Calculated properties

Within r²SCAN, ZnPt2AuO6 in Cmmm is found to have a plasma frequency of 2.42 eV, a rms Fermi velocity of 3.20 ×10⁵ m/s, a resistivity times mean free path of 28.5 ×10⁻¹⁶ Ω m², a lowest plasma frequency of 1.27 eV, a highest plasma frequency of 3.20 eV and a resistivity times mean free path along best axis of 17.9 ×10⁻¹⁶ Ω m².